Computed values

crystal  case  theory  remark  initial-state energy (molecule next to the bond) referenced to the free gas and the bare glass [eV]
Si₃₀C₁₀O₅₅H₃₀ model of organosilicate glass (SiCOH) with a methyl-to-silicon ratio of 1:3  reaction Si-O + HBr → Si-Br + H-O of one molecule with one Si-O bond, one typical bond, r = 1.62 Å, θ(Si–O–Si) = 137°, nearest neighbors of attacked Si: 4 O, of leaving O: 2 Si  r2SCAN+rVV10  not checked against measurements; the glass is a bond-switching model  -0.01
amorphous-phase CaMgSi₂O₆  reaction Mg-O + NH3 → Mg-NH2 + H-O of one molecule with one Mg-O bond, at one 2.1 Å bond picked for a low transition state, with the attacked Mg bonded to 5 O, and the leaving O to 1 Si, 2 Mg and 1 Ca at angles of 94°, 96° and 163° to the bond  r2SCAN on r2SCAN+rVV10 geometries  not checked against measurements; a learned potential made the glass; other bonds change too; the search is unsure in glasses with a metal  -0.20
amorphous HfAl2O5  reaction Al-O + H2 → Al-H + H-O of one molecule with one Al-O bond, at one 1.82 Å bond picked as typical, with the attacked Al bonded to 5 O, and the leaving O to 3 Al at angles of 98° and 132° to the bond  r2SCAN on r2SCAN+rVV10 geometries  not checked against measurements; a learned potential made the glass; other bonds change too; the search is unsure in glasses with a metal  1.25
amorphous-phase TiSi₂O₆  reaction Si-O + H2O → Si-OH + H-O of one molecule with one Si-O bond, for cleavage of an individual 1.66 Å Si–O bond chosen for a low-lying transition state, target Si bearing 4 O, departing O shared by 1 Si and 1 Ti, bridging angle 142°  r2SCAN+rVV10  not checked against measurements; a learned potential made the glass; other bonds change too; the search is unsure in glasses with a metal; counted from a lower form of the glass  -0.47
H-containing amorphous SiBCN (8 at.% H, simulated as Si₂₈B₂₄N₅₄C₈H₁₀)  reaction B-C + HBr → B-Br + H-C of one molecule with one B-C bond, at one 1.61 Å bond picked for a low transition state and for a low product, with the attacked B bonded to 2 N and 1 C, and the leaving C to 4 B at angles of 109°, 111° and 118° to the bond  rev-vdW-DF2 on r2SCAN+rVV10 geometries  not checked against measurements; the glass is a bond-switching model; this glass's gap and easiest reactions may be those of defects  -0.77
amorphous organosilica (SiCOH) with a quarter of its siloxane linkages replaced by Si-CH₂-Si (represented by Si₃₂C₁₆O₄₈H₃₂)  reaction Si-C + H2S → Si-SH + H-C of one molecule with one Si-C bond, one typical bond, r = 1.86 Å, θ(Si–C–X) = 107°/110°/115°, nearest neighbors of attacked Si: 2 O and 2 C, of leaving C: 2 H and 2 Si  rev-vdW-DF2 on r2SCAN+rVV10 geometries  not checked against measurements; the glass is a bond-switching model  -0.45
C₉₆H₅₄ model of a-C:H at 36 at% H  reaction C-C + HBr → C-Br + H-C of one molecule with one C-C bond, at one 1.58 Å bond picked for a low transition state, with the attacked C bonded to 4 C, and the leaving C to 1 H and 2 C at angles of 110° and 125° to the bond  r2SCAN on r2SCAN+rVV10 geometries  not checked against measurements; the glass is a bond-switching model; the molecule is no longer intact at the start  -1.17
amorphous-phase LaAlO₃  reaction Al-O + H2 → Al-H + H-O of one molecule with one Al-O bond, one scissile bond (1.76 Å, chosen for a low TS), attacked Al center bound to 4 O, leaving-group O to 1 Al and 3 La at 84°, 123° and 131° to the scissile bond  PBE0-D3(BJ) on r2SCAN+rVV10 geometries  not checked against measurements; a learned potential made the glass; other bonds change too; the search is unsure in glasses with a metal  0.08
amorphous-phase As₂Se₃  reaction As-Se + NH3 → As-NH2 + H-Se of one molecule with one As-Se bond, one typical bond, r = 2.42 Å, θ(As–Se–As) = 100°, nearest neighbors of attacked As: 3 Se, of leaving Se: 2 As  rev-vdW-DF2 on r2SCAN+rVV10 geometries  not checked against measurements; a learned potential made the glass  0.28
amorphous Si2N2O  reaction Si-O + H2S → Si-SH + H-O of one molecule with one Si-O bond, at one 1.63 Å bond picked for a low transition state, with the attacked Si bonded to 3 O and 1 N, and the leaving O to 2 Si at an angle of 122° to the bond  r2SCAN+rVV10  not checked against measurements; a learned potential made the glass  0.03
amorphous-phase HfSiO₄  reaction Si-O + CH3OH → Si-OCH3 + H-O of one molecule with one Si-O bond, one typical bond, r = 1.62 Å, θ(Si–O–Si) = 133°, nearest neighbors of attacked Si: 4 O, of leaving O: 2 Si  PBE0-D3(BJ) on r2SCAN+rVV10 geometries  not checked against measurements; a learned potential made the glass; the search is unsure in glasses with a metal  0.97
amorphous-phase GeSe₂  reaction Se-Se + CH3OH → Se-OCH3 + H-Se of one molecule with one Se-Se bond, at one 2.31 Å bond picked for a low product, with the attacked Se bonded to 1 Se and 1 Ge, and the leaving Se to 1 Se and 1 Ge at an angle of 108° to the bond  rev-vdW-DF2 on r2SCAN+rVV10 geometries  not checked against measurements; a learned potential made the glass  -0.47
H-containing amorphous SiOCN (11 at.% H, simulated as Si₄₀O₄₀N₁₈C₁₀H₁₄)  reaction Si-O + H2S → Si-SH + H-O of one molecule with one Si-O bond, at one 1.68 Å bond picked for a low product, with the attacked Si bonded to 2 O, 1 N and 1 C, and the leaving O to 2 Si at an angle of 153° to the bond  rev-vdW-DF2 on r2SCAN+rVV10 geometries  not checked against measurements; the glass is a bond-switching model  -0.63
a-Si:H with C_H = 10 at.% (simulation cell: H₁₂Si₁₀₈)  reaction Si-H + CH3OH → Si-OCH3 + H2 of one molecule with one Si-H bond, a single Si–H bond, 1.49 Å, chosen for a low product, whose attacked Si has 1 H and 3 Si nearest neighbours and whose leaving H has 1 Si  r2SCAN on r2SCAN+rVV10 geometries  not checked against measurements; a learned potential made the glass; some cells of the glass have a lower form  0.19
amorphous-phase WO₃  reaction W-O + H2S → W-SH + H-O of one molecule with one W-O bond, one typical bond, r = 1.93 Å, θ(W–O–W) = 109°, nearest neighbors of attacked W: 6 O, of leaving O: 2 W  PBE0-D3(BJ) on r2SCAN+rVV10 geometries  not checked against measurements; a learned potential made the glass; its cells are open ones, with large voids; the search is unsure in glasses with a metal  -0.55
P2O5-SiO2 glass with an atomic ratio Si:P of 8:1 (model composition Si₃₂P₄O₇₄)  reaction P-O + CH3OH → P-OCH3 + H-O of one molecule with one P-O bond, local environment of one typical 1.56 Å bond: 4 O around the attacked P, 1 P and 1 Si around the departing O, with a 144° bond angle at the latter  r2SCAN on r2SCAN+rVV10 geometries  not checked against measurements; the glass is a bond-switching model  -0.32